First-principles data

Calculations on the RhAl/Ga0.67Sc0.33N/RhAl stack in short circuit ((0001)-oriented wurtzite film, Rh-terminated (001) electrodes) (8 cation planes thick, ordered alloy with zigzag chains of the rarer cation, CsCl-type RhAl strained to fit the film, abrupt single-domain model, at the interface that the polarization points away from) with r2SCAN+rVV10 (remark: not checked against measurements) yield an areal density of Sc(film)–Rh(electrode) contacts of 10.6 per nm², a min. contact length (film Sc to electrode Rh) of 2.76 Å and an average length of interfacial contacts between Sc atoms of the film and Rh atoms of the electrode of 3.15 Å.